DFT results

a-InGaZnO4 (low density, 5.24 g/cc), O atom (neighbours Ga at 1.92 Å (which has 4 O), Ga at 1.94 Å (4 O), Zn at 2.00 Å (3 O), Zn at 2.34 Å (4 O); 2.68 Å from the defect) at an O vacancy (charge 0; the missing O was bonded to 2 In and 2 Zn; nearest metals In at 1.7 Å, Zn at 1.9 Å, In at 2.1 Å, Zn at 2.1 Å and Ga at 3.4 Å), 1 eV broadening, energy scale calibrated to ZnO's measured peak; r2SCAN with a full core hole (remark: not checked against measurements; a learned potential made the glass); peak cross-section of the O K-edge absorption (1st of 3 peaks): 1.44 Mb; peak cross-section of the O K-edge absorption (2nd of 3 peaks): 0.64 Mb; peak cross-section of the O K-edge absorption (3rd of 3 peaks): 0.57 Mb
bare Rh(111) slab, N atom (bonded to 2 N, and to Rh of the surface) of intact adsorbed benzotriazole, coverage 1.01 per nm²; PBEsol ΔSCF on r2SCAN+rVV10 geometries (remark: not checked against measurements); core-level N 1s binding-energy shift (relative to N bonded to 2 N in gaseous benzotriazole, after adding the adsorbate-free surface's work function): -1.58 eV
clean Si(001)-(2×1), reaction P (second layer) + Si (top layer) → P (top layer) + Si (second layer) (direct exchange between the top two layers; the two bonded atoms swap places directly, with no adatom or vacancy to help), 2.36 nm² cell; HSE06-D3(BJ)//r2SCAN+rVV10 (remark: not checked against measurements; a bare dimer is flat rather than buckled in some state; its electronic state is in doubt); reaction energy (to the product, at the best site found): -0.73 eV
bare Ta(110), ordered monolayer of the phosphonic acid C18H39O3P (R-PO(OH)2 → RPO3H* + ½ H2, R = octadecyl); r2SCAN+rVV10 on rev-vdW-DF2 geometries (remark: not checked against measurements; a small difference, which magnifies errors); reaction energy per added molecule (on going from 3.72 to 4.35 per nm², negative if favourable): -3.3 eV; reaction energy per added molecule (on going from 4.35 to 5.21 per nm², negative if favourable): -4.5 eV
gas-phase reaction Al(iPr-amd)I2 → Al(CH3CH(CH3)NC(CH3)NCHCH3)I2 + CH3, iPr-amd: N,N'-diisopropylacetamidinate; a collision-limit estimate on r2SCAN-D4//PBE0-D3(BJ) with Lindemann falloff (remark: not checked against measurements); log10 of an upper bound on the rate constant in s⁻¹ (300 °C, in 100 Pa of N2): -6.0
monoclinic HfO2 in P21/c, La on Hf's site next to a vacancy of O, charge +2, spin 1/2, on the O site with 3 Hf at a mean 2.08 Å, about C1 symmetry, nucleus: Hf with 7 O at 2.04 to 2.21 Å, 2.19 Å from the atom with the most spin; DD-PBE0 on HSE06 geometries; net spin on the atom (in its Voronoi cell): -0.010 electrons
m-Hf0.5Zr0.5O2 (010) slab in vacuum (P21/c, 6 cation layers), Hf and Zr in alternate planes, with 1 HCl taken up on each face per 27 Å² cell; r2SCAN+rVV10 (remark: not checked against measurements; sensitive to the arrangement of H); effective coordination number in cation layer 1 (counted from the face with the higher vacuum level): 6.1; effective coordination number in cation layer 2 (counted from the face with the higher vacuum level): 6.7; effective coordination number in cation layer 3 (counted from the face with the higher vacuum level): 6.7; effective coordination number in cation layer 4 (counted from the face with the higher vacuum level): 6.7; effective coordination number in cation layer 5 (counted from the face with the higher vacuum level): 6.6; effective coordination number in cation layer 6 (counted from the face with the higher vacuum level): 6.1
Mo(110) (clean surface), reaction MoCp2H2 → MoH(C5H5)2* + H* (MoCp2H2 = bis(cyclopentadienyl)dihydridomolybdenum) at a full inhibitor layer of butanethiol (bound by BuSH → C4H9S* + ½ H2; 5.9 per nm²), less one molecule per cell,, 1.54 nm² cell, gas at 10 Pa; transition-state theory on optB88-vdW//r2SCAN+rVV10 (remark: not checked against measurements; from a constrained structure, not a true saddle; the inhibitors move aside, over an unknown barrier; the top may be a constrained point on the way into the layer; with estimated vibrations); log10 of the rate constant of the reaction from the adsorbed state in s⁻¹ (250 °C): -2.7